First-principles data

We ran r²SCAN+rVV10 on ZnGaSnAs3 (space group #8) (temperature: 300) and found that its lattice thermal conductivity along the c axis at 300 K (BTE, r2SCAN) is 17.49 W/m-K.
When Bi2O2ICl (space group #51) (temperature: 300) is calculated with r²SCAN+rVV10, the lattice thermal conductivity along the c axis at 300 K (BTE, r2SCAN) is 0.41 W/m-K.